Simulation summary

r2SCAN meta-GGA predicts that Co₄NbPt₅ in Pmmm has a largest atomic moment of 2.33 μB, a magnetisation of 0.71 T, a size of the spin polarisation at Fermi level of 60 % and a lead of parallel spins over the best other order of 29 meV per magnetic atom. r2SCAN+U gives Pb5Mn3O12 in R3 a largest atomic moment of 2.64 μB, a magnetisation of 0.13 T and a lead of parallel spins over the best other order of -13 meV per magnetic atom.